{"compound": "oxygen vacancy after H addition in the near-interface region of Al2O3 (amorphous) on In2O3(001) (bixbyite)", "system": "in the bixbyite In2O3 region, d = 7.3 Å from interface 1", "method": "r²SCAN", "remark": "one site in one model; the passivant doesn't stay bonded at the defect; its depth differs with its charge; this method missed its lab check", "O–H interatomic distance, q = +3 [angstrom]": 1.008, "harmonic ν(O-H) at charge state +3 [cm⁻¹]": 2880, "anharmonic O–H stretching frequency, charge state +3 [cm⁻¹]": 2403, "harmonic ν(O-D) at q = +3 [cm⁻¹]": 2097, "anharmonic O–D stretching-mode wavenumber (q = +3) [cm⁻¹]": 1855}
{"compound": "near-interfacial O vacancy with incorporated hydrogen and fluorine in the all-amorphous SiO2/InGaZnO4 heterostructure (model no. 2)", "system": "0.5 Å from interface 1 on the amorphous InGaZnO4 side", "method": "r²SCAN", "remark": "one site in one model; this method missed its lab check", "O–H interatomic distance, q = +2 [angstrom]": 0.977, "harmonic ν(O-H) at charge state +2 [cm⁻¹]": 3482, "anharmonic O–H stretching frequency, charge state +2 [cm⁻¹]": 3212, "harmonic ν(O-D) at q = +2 [cm⁻¹]": 2535, "anharmonic O–D stretching-mode wavenumber (q = +2) [cm⁻¹]": 2393}
{"compound": "defect complex of Hf_In and H near the interface of amorphous HfO2 on amorphous In3GaZn2O8", "system": "3.1 Å from interface 1 on the amorphous In3GaZn2O8 side", "method": "r²SCAN", "remark": "one site in one model; this method missed its lab check", "O–H interatomic distance, q = +2 [angstrom]": 0.983, "harmonic ν(O-H) at charge state +2 [cm⁻¹]": 3319, "anharmonic O–H stretching frequency, charge state +2 [cm⁻¹]": 3004, "harmonic ν(O-D) at q = +2 [cm⁻¹]": 2416, "anharmonic O–D stretching-mode wavenumber (q = +2) [cm⁻¹]": 2251}
{"compound": "an O vacancy with added H near the interface of amorphous Al2O3 on amorphous InGaZnO4", "system": "1.2 Å into the amorphous Al2O3 from interface 1", "method": "r²SCAN", "remark": "one site in one model; the passivant doesn't stay bonded at the defect; this method missed its lab check", "O–H interatomic distance, q = +3 [angstrom]": 0.969, "harmonic ν(O-H) at charge state +3 [cm⁻¹]": 3696, "anharmonic O–H stretching frequency, charge state +3 [cm⁻¹]": 3517, "harmonic ν(O-D) at q = +3 [cm⁻¹]": 2691, "anharmonic O–D stretching-mode wavenumber (q = +3) [cm⁻¹]": 2595}
{"compound": "an O vacancy with added 2 H near the interface of amorphous HfO2 on amorphous In2O3", "system": "2.0 Å into the amorphous HfO2 from interface 1", "method": "r²SCAN", "remark": "one site in one model; the passivant doesn't stay bonded at the defect; this method missed its lab check", "O–H interatomic distance, q = +4 [angstrom]": 1.026, "harmonic ν(O-H) at charge state +4 [cm⁻¹]": 2472, "harmonic ν(O-D) at q = +4 [cm⁻¹]": 1799, "anharmonic O–D stretching-mode wavenumber (q = +4) [cm⁻¹]": 1369}
{"compound": "defect complex of N_O and H near the interface of amorphous HfO2 on amorphous InGa3Zn2O8", "system": "6.4 Å from interface 1 on the amorphous InGa3Zn2O8 side", "method": "r²SCAN", "remark": "one site in one model; the passivant doesn't stay bonded at the defect; this method missed its lab check", "O–H interatomic distance, q = 0 [angstrom]": 1.010, "harmonic ν(O-H) at charge state 0 [cm⁻¹]": 2776, "anharmonic O–H stretching frequency, charge state 0 [cm⁻¹]": 2221, "harmonic ν(O-D) at q = 0 [cm⁻¹]": 2021, "anharmonic O–D stretching-mode wavenumber (q = 0) [cm⁻¹]": 1736}
{"compound": "H-decorated O dangling bond at an Hf–O–Hf site near the interface of monolayer WSe2 capped with amorphous HfO2", "system": "1.6 Å from interface 1 on the amorphous HfO2 side", "method": "r2SCAN+rVV10", "remark": "one site in one model; this method missed its lab check", "O–H interatomic distance, q = 0 [angstrom]": 0.968, "harmonic ν(O-H) at charge state 0 [cm⁻¹]": 3691, "anharmonic O–H stretching frequency, charge state 0 [cm⁻¹]": 3488, "harmonic ν(O-D) at q = 0 [cm⁻¹]": 2687, "anharmonic O–D stretching-mode wavenumber (q = 0) [cm⁻¹]": 2579}